DFT results

| Formula | Case | Theory | Remark | Result |
|---|---|---|---|---|
| non-crystalline SiO2 with 4.1 surface OH groups per square nanometer | reaction [C4H11O2Si]* + Ru(tmm)(CO)3 → [C4H11O2Si]Ru(tmm)(CO)2* + CO (Ru(tmm)(CO)3 = tricarbonyl(trimethylenemethane)ruthenium) at a full inhibitor layer of butyltrihydroxysilane (bound by Si(nBu)(OH)3 + H* → SiC4H11O2* + H2O; 2.8 per nm²), 1.45 nm² periodic slab model | ωB97M-V//r2SCAN+rVV10 | not checked against measurements; one patch of a glass that a learned potential made; the slab has a lower form | reaction energy from the separated reactants to the adsorbed products 0.33 eV |
| the reaction Pt(CH2CHCH2)* → Pt* + CH2CHCH2* on Si-terminated PtSi(011) (axes b < a < c) | - | rev-vdW-DF2 | this method puts whole depositions too far uphill | reaction energy with each species adsorbed separately 0.33 eV |